DFT-r2SCAN predicts that F$_5$SrTi (C2/c) has a minimum distance from Sr to its nearest neighbors of 2.409 Å and a maximum distance from Sr to its first-shell neighbors of 2.573 Å.
DFT-r2SCAN predicts that BaSrScNbO6 (Cm) has a minimum distance from Sr to its nearest neighbors of 2.637 Å and a maximum distance from Sr to its first-shell neighbors of 3.145 Å.
DFT-r2SCAN predicts that BaBi$_2$S$_5$Sr (Cm) has a minimum distance from Sr to its nearest neighbors of 2.989 Å and a maximum distance from Sr to its first-shell neighbors of 3.274 Å.
DFT-r2SCAN predicts that SrInClBr2 (P21/m) has a minimum distance from Sr to its nearest neighbors of 2.944 Å and a maximum distance from Sr to its first-shell neighbors of 3.154 Å.
DFT-r2SCAN gives GeLi$_2$S$_2$Se$_2$Sr (C2) a minimum distance from Sr to its nearest neighbors of 3.142 Å and a maximum distance from Sr to its first-shell neighbors of 3.335 Å.
DFT-r2SCAN gives SrV2O6 (C2/m) (+2.4% biaxial strain in the (010) plane, other dimensions held) (remark: doubtful: two programs disagree under PBEsol) a minimum distance from Sr to its nearest neighbors of 2.460 Å.